First-principles data

monoclinic HfO<sub>2</sub> in P2<sub>1</sub>/c, Br dopant on an O site (BrO), at the 4e position, surrounded by 3 hafnium and 1 oxygen atoms averaging 2.19 Å away by HSE (remark: a further charge may be stable; this method missed its lab check) → maximum stable charge state 3 e
bond scission N<sub>2</sub>O(a) → N<sub>2</sub>(a) + O(a) on Ru(0001) with an ethylbenzene adlayer of 1.3 molecules/nm², 1.59 nm² cell, PhEt: ethylbenzene by r²SCAN+rVV10//rev-vdW-DF2 (remark: the same calculation in rev-vdW-DF2 missed its lab check on clean surfaces' barriers; the clean surface's value is doubtful; the clean surface's cell may differ in width) → transition-state destabilization relative to the clean surface, both energies referenced to the gas (positive = less stable) -0.04 eV
PtAl in P213, free-standing 0.73 nm thick (100) film, 6 atomic layers, both faces Al/Pt-terminated and cut 0.92 Å above the next Al/Pt layer, with 4.2 N atoms/nm² adsorbed in an ordered layer on the top face, 300 K, current along the less conductive in-plane <100> axis by PBEsol on rescaled r²SCAN geometries (remark: not checked against measurements) → ballistic conductance per unit width 2.99 G₀/nm, ballistic conductance per unit cross-sectional area 0.317 ×10¹⁵ S/m², per-area ballistic conductance ratio (G/A)/(G/A)_bulk 1.52, (σ/τ)/(σ/τ)_bulk at equal constant τ 0.996, ballistic conductance ratio G/G<sub>clean</sub> (same crystallographic direction) 0.661
solution-phase reaction H<sub>3</sub>PO<sub>4</sub> + Ge(OH)<sub>2</sub>(GeH<sub>3</sub>)(OGeH<sub>3</sub>) → P(O)(OH)<sub>2</sub>(OGe(OH)<sub>2</sub>(GeH<sub>3</sub>)) + GeH<sub>3</sub>(OH) (solvent: water), purely implicit solvation in pure water, undissociated molecules at 1 M by ωB97M-V/C-PCM//B3LYP-D4 (remark: checked against only a few measurements) → reaction Gibbs energy Δ<sub>r</sub>G at 25 °C -7.2 kJ mol⁻¹
pristine GaN (10-10) facet, surface Ga atom (bonded to 3 N, and to Cl of the adsorbate; 0.2 Å below the adsorbate-free surface's top heavy atom) beside intact adsorbed Cl2, at a coverage of 1.01/nm² by PBEsol ΔSCF on r²SCAN+rVV10 geometries (remark: its lab check passed, but had no case like this; its calibration, in a metal, may not carry over; at best metastable, as a reacted form is lower) → E<sub>B</sub>(Ga 2p3/2) (adsorbate-free surface E<sub>vac</sub> = 0, calibrated to one experimental line) 1122.10 eV
α-quartz SiO<sub>2</sub> in P3<sub>2</sub>21, K interstitial (K<sub>i</sub>), charge 0, spin 1/2, about C1 symmetry, nucleus: O with 2 Si at 1.61 to 1.74 Å and 1 K at 2.40 Å, 1.74 Å from the atom with the most spin by HSE (remark: this charge is never the stable one) → isotropic part of the ¹⁷O hyperfine tensor -33.9 MHz, ¹⁷O anisotropic HFCC A<sub>aniso</sub> (A∥ = A<sub>iso</sub> + 2A_aniso) -2.55 MHz, ¹⁷O quadrupolar coupling constant C<sub>Q</sub> -6.27 MHz, electric field gradient asymmetry parameter 0.23, spin-up minus spin-down electron count in the atom's Voronoi cell 0.024 electrons, s-projected spin magnetization within the atom's PAW sphere 0.004 electrons
HfS<sub>2</sub> in space group P-3m1 doped to 6.2×10²⁰ cm⁻³ with Cl on the S sublattice (2.08% of sites), layered bulk crystal, periodic neutral dopants, pristine r2SCAN+rVV10 cell, no SOC by LAK on r²SCAN+rVV10 geometries (remark: the same calculation in HSE06 missed its lab check) → calculated electron-induced band gap change in the pristine host (jellium model, equal carrier density) 0.013 eV, m*<sub>opt</sub> (undoped host + jellium, same electron concentration) 0.730 m0, unscreened ω<sub>p</sub> of the jellium-compensated pristine host at equal electron concentration 1.08 eV
wurtzite AlN in P63mc, Mg on Al's site next to Mg on Al's site, charge -1, spin 1/2, about Cs symmetry by PBEsol on HSE06 geometries → total net spin on aluminum atoms 0.01 electrons, total net spin on magnesium atoms 0.03 electrons, total net spin on nitrogen atoms 0.96 electrons
V_Ge near the SiO<sub>2</sub>/Si<sub>0.75</sub>Ge<sub>0.25</sub>(110) interface with Si<sub>0.75</sub>Ge<sub>0.25</sub> coherently strained to Si, 2.9 Å from interface 1 on the Si<sub>0.75</sub>Ge<sub>0.25</sub> side, at a site with 1 Ge and 3 Si nearest neighbours by HSE (remark: one site in one model; one charge is only metastable; the defect moves or rebonds away from this site; not converged with the cell's size; this method missed its lab check; includes rebonding) → configuration-coordinate difference ΔQ between the +2 and 0 charge states 14.7 amu^½ Å
diamond (C), B substitutional adjacent to an Al substitutional (BC–AlC), charge state +1, total spin 1/2, point group approx. Cs by r²SCAN on HSE06 geometries (remark: probably depends on the cell's size) → total net spin on aluminum atoms 0.04 electrons, total net spin on boron atoms 0.00 electrons, total net spin on carbon atoms 0.96 electrons
threefold-coordinated Si atom with one dangling bond and three C neighbours, near the interface between SiO<sub>2</sub> and the polar (0001) and (000-1) faces of 4H-SiC (model no. 3), 0.6 Å into the 4H-SiC from interface 1, the Si face, (0001), of 4H-SiC against SiO2, total charge 0, reaction: Si• + NH3 → Si-NH2 + H by HSE06 + transition-state theory with a kT/h prefactor (remark: one path at one site in one model; the dangling bond's spin starts on another atom; the bonds that change differ from those named; the released atom ends up bonded, not free; not checked against measurements) → common logarithm of the forward rate coefficient in s⁻¹, with zero-point correction, at 125 °C 6.0, common logarithm of the forward rate coefficient in s⁻¹, with zero-point correction, at 400 °C 9.0, common logarithm of the zero-point-corrected back-reaction rate in s⁻¹ at 125 °C -7.2, common logarithm of the zero-point-corrected back-reaction rate in s⁻¹ at 400 °C 1.2
Hf<sub>2</sub>Si<sub>2</sub>O<sub>5</sub>N<sub>2</sub> glass, reaction Si-N + HBr → Si-Br + H-N of one molecule with one Si-N bond, at one 1.78 Å bond picked for a low transition state, with the attacked Si bonded to 2 O and 2 N, and the leaving N to 1 Si and 3 Hf at angles of 98°, 112° and 136° to the bond, in the product by r²SCAN+rVV10 (remark: a learned potential made the glass; other bonds change too) → Si–N distance (attacked atom to leaving atom) 3.35 Å, Si(attacked)–Br(molecule) distance 2.19 Å, distance d(Br–H) between the molecule's Br and the H being transferred 2.25 Å, d(N_leaving–H_transferred) 1.03 Å
a-InZnO (In:Zn = 2:1), O atom (bonded to 1 In and 3 Zn; 3.31 Å from the defect) at an O vacancy (charge +2; the missing O was bonded to 2 In and 1 Zn; nearest metals Zn at 1.5 Å, In at 2.1 Å, Zn at 2.7 Å, In at 2.9 Å and Zn at 3.1 Å) by HSE06 on r²SCAN geometries (remark: such values missed their lab check; a learned potential made the glass) → nuclear quadrupole coupling constant C_Q of ¹⁷O 2.28 MHz
Ge at the Σ13 (510)[001] symmetric tilt grain boundary in bcc Mo, substituting for Mo 3.0 Å from the boundary plane, one solute atom per 0.76 nm² by r²SCAN (remark: this method missed its lab check) → segregation energy relative to a substitutional site in bulk Mo (negative = favorable segregation) -0.05 eV
SiOₓ (amorphous, x = 1.75, cell formula Si<sub>40</sub>O<sub>70</sub>), reaction Si-Si + HCl → Si-Cl + H-Si of one molecule with one Si-Si bond, at the bond with the lowest TS energy found by r²SCAN on r²SCAN+rVV10 geometries (remark: barely checked against measurements; the glass is a bond-switching model; probably about 0.2 eV too low, to judge by coupled cluster on molecules) → reaction barrier measured from the molecule's most stable state beside the bond 1.42 eV
bare W(110), reaction NH3 → NH2* + H* (dissociative adsorption), 1.13 nm² cell by RPBE//r²SCAN+rVV10 (remark: not checked against measurements) → E<sub>ads</sub> of the unreacted molecule (negative = bound) -0.75 eV, reaction energy relative to the separated reactants -1.43 eV
O vacancy with 2 N in place of 2 O beside it near the interface of orthorhombic Hf0.5Zr0.5O2(100) on amorphous SiO2, in o-Hf<sub>0.5</sub>Zr<sub>0.5</sub>O<sub>2</sub>, 0.3 Å away from interface 1 by HSE (remark: one site in one model; the defect moves or rebonds away from this site) → integrated spin density in charge state +6 0.00 Bohr magnetons
pristine Pd(111), Cl atom (bonded to Hf) of intact adsorbed HfCl4, at a coverage of 0.95/nm² by r²SCAN+rVV10 → length of the Cl–Hf bond 2.35 Å, height above the topmost non-hydrogen atom of the adsorbate-free surface 4.6 Å
aqueous conversion of [Ca(SO4)(OH)(H2O)5]⁻ (distorted pentagonal bipyramidal, singlet, ligand bound by 1 sulfuryl O) to [Ca(SO4)(OH)(H2O)6]⁻ (dodecahedral, singlet, ligand bound by 1 sulfuryl O), balanced by liquid water; ligand, in any protonation state: sulfate by r²SCAN-D4/SMD//B3LYP-D4 with no outer waters (remark: not checked against measurements) → standard Gibbs energy change (ΔG°, 25 °C) 5.8 kJ mol⁻¹
CuAu-ordered GaAlAs2 in P-4m2, interstitial Si, an ordered alloy by G0W0@r²SCAN + r²SCAN relaxation energies (remark: a lower state may be missing; a charge may not be stable; not converged with the cell's size; not checked against measurements) → acceptor ionization energy (-/0) 1.86 eV, (2-/-) thermodynamic transition level above the valence band edge 1.83 eV
TiSi<sub>2</sub> in Fddd, Y dopant on a Si site (YSi) by PBEsol on r²SCAN geometries (remark: not checked against measurements) → defect formation energy of dissolved Y, chemical potentials fixed by bulk Y and bulk Si 2.47 eV
C dangling bond (backed by three Si) with added NH2 near the interface of Al2O3 on 4H-SiC(0001), depth 1.1 Å in the 4H-SiC, Al<sub>2</sub>O<sub>3</sub> on C-face (000-1), interface 2 by HSE (remark: one site in one model; shallow levels aren't counted; a lower structure may be missing; the passivant also bonds to other atoms; its depth differs with its charge) → lowest-energy charge state throughout the 4H-SiC gap 0.00 e
amorphous In2O3, O atom (bonded to 4 In; 2.76 Å from the defect) at an O vacancy holding one H (charge +1; as H on metal; the missing O was bonded to 4 In; nearest metals In at 2.0 Å, In at 2.4 Å, In at 2.5 Å, In at 2.6 Å and In at 3.4 Å) by HSE06 on r²SCAN geometries (remark: such values missed their lab check; a learned potential made the glass) → nuclear quadrupole coupling constant C_Q of ¹⁷O 4.13 MHz
anatase cell of 16 TiO<sub>2</sub> units with 1 Y and 1 Sb occupying Ti positions, lowest-energy configuration found, zero stress, space group C2, axes of the ideal anatase cell with a ≤ b by GGA-PBEsol (remark: the same calculation in r2SCAN+rVV10 missed its lab check; the cell is polar, so this may be a frozen ferroelectric's response) → frequency of the soft mode polarized along a 235 1/cm, soft-mode frequency along the b axis 235 1/cm, wavenumber of the soft transverse optical phonon polarised along c 289 1/cm, relative weight of the soft mode in the phonon part of the permittivity (E ∥ a) 0.17, soft-mode fraction of the ionic dielectric tensor component ε<sub>ion</sub>,bb 0.17, soft-mode fraction of the ionic dielectric constant along c 0.13